Computed values

With r2SCAN, we obtain for technetium on the hafnium site in monoclinic HfO2 (P21/c, no. 14) (total magnetization (μB): 3 for q = 0, 2 for q = -1) (remark: the host also self-traps holes; such barriers missed their lab check, and real ones can be far lower) a classical activation energy for hole capture at charge -1, from the CC diagram of 2.19 eV and a Marcus activation energy for hole capture by the defect in charge state -1 of 2.12 eV.